Simulation summary

Within HSE06, VHf2N3 in P2_1/m is found to have a theoretical band gap Eg of 0.00 eV.